Computed values

Compound	Space group	Case	Functional	Result	experiment
LiAgPtSn	F-43m	-	PBEsol	density 10.89 g/cm³; mean distance to the nearest neighbour 2.768 Å; lattice constant a 6.393 Å; mean distance from the Ag site to its 8 nearest neighbours 2.768 Å	-
Fe3PtPd4	P4/mmm	-	PBEsol	density 11.96 g/cm³; mean distance to the nearest neighbour 2.664 Å; lattice constant a 5.361 Å; lattice constant c 3.806 Å; mean distance from the Pd site to its 12 nearest neighbours 2.684 Å	-
Ga3PAs2	P3m1	-	PBE	density 4.748 g/cm³; mean distance to the nearest neighbour 2.433 Å; lattice constant a 4.006 Å; lattice constant c 9.815 Å; mean distance from the Ga site to its 4 nearest neighbours 2.454 Å	-
sphalerite (ZnS)	-	(001)-plane biaxial strain: -1.2%	PBEsol	density 4.247 g/cm³; mean distance to the nearest neighbour 2.313 Å; shortest distance from Zn to its first shell of neighbours 2.313 Å; longest distance from Zn to its first shell of neighbours 2.313 Å; strain normal to the (001) plane 1.447 %	unstrained ZnS (sphalerite, F-43m): density 4 g/cm³ (specific gravity)
Zn2In3AlO8	R-3m	-	PBEsol	density 6.310 g/cm³; mean distance to the nearest neighbour 2.005 Å; lattice constant a 6.191 Å; lattice constant c 14.99 Å; mean distance from the In site to its 6 nearest neighbours 2.157 Å	-
Ta3SnSe6	P6_3/mcm	-	PBE	density 7.738 g/cm³; mean distance to the nearest neighbour 2.648 Å; lattice constant a 6.055 Å; lattice constant c 15.35 Å; mean distance from the Se site to its 3 nearest neighbours 2.617 Å	-
Li2O	Pn-3m	-	LDA	density 1.466 g/cm³; mean distance to the nearest neighbour 1.765 Å; lattice constant a 4.075 Å; mean distance from the Li site to its 2 nearest neighbours 1.765 Å	Li2O (CaF2 type, Fm-3m): density 2.013 g/cm³
Li2ZnZrH8	P-1	at 5 GPa	PBEsol	density 3.088 g/cm³; mean distance to the nearest neighbour 1.763 Å; mean distance from the Zr site to its 9 nearest neighbours 1.972 Å	-
Pd	Fm-3m	-	r2SCAN	density 11.83 g/cm³; mean distance to the nearest neighbour 2.764 Å; lattice constant a 3.909 Å; mean distance from the Pd site to its 12 nearest neighbours 2.764 Å	density 12 g/cm³ (cubic, 293 K), a = 3.89 Å (cubic)
Cd3S2Se	P3m1	-	r2SCAN	density 5.017 g/cm³; mean distance to the nearest neighbour 2.561 Å; lattice constant a 4.214 Å; lattice constant c 10.34 Å; mean distance from the Cd site to its 4 nearest neighbours 2.583 Å	-
Ta	Im-3m	-	PBE	density 16.44 g/cm³; mean distance to the nearest neighbour 2.874 Å; lattice constant a 3.319 Å; shortest distance from Ta to another atom 2.874 Å	density 16600 kg/m³ (at STP), a = 3.303 Å (293 K, X-ray diffraction)
GeWO5	Pm	pressurized to 12 GPa	PBE	density 6.617 g/cm³; mean distance to the nearest neighbour 1.845 Å; mean distance from the Ge site to its 5 nearest neighbours 1.870 Å	-
Cu2GaAl2	P3m1	-	PBEsol	density 5.723 g/cm³; mean distance to the nearest neighbour 2.456 Å; lattice constant a 4.110 Å; lattice constant c 4.974 Å; mean distance from the Cu site to its 11 nearest neighbours 2.602 Å	-
GaP	I-4m2	-	PBE	density 5.001 g/cm³; mean distance to the nearest neighbour 2.553 Å; lattice constant a 4.916 Å; lattice constant c 2.767 Å; shortest distance from Ga to another atom 2.553 Å	GaP (F-43m): density 4.1297 g/cm³ (single crystal, 300 K)
Cd2Bi2O7	Fd-3m	-	PBE	density 7.864 g/cm³; mean distance to the nearest neighbour 2.179 Å; lattice constant a 10.84 Å; mean distance from the Bi site to its 6 nearest neighbours 2.116 Å	-
perovskite KTaO3	-	(001)-plane biaxial strain: -0.8%	PBEsol	density 7.100 g/cm³; mean distance to the nearest neighbour 2.147 Å; shortest distance from O to its first shell of neighbours 1.979 Å; longest distance from O to its first shell of neighbours 2.001 Å; strain normal to the (001) plane 0.280 %	unstrained KTaO3 (perovskite, Pm-3m): density 6.97 g/cm³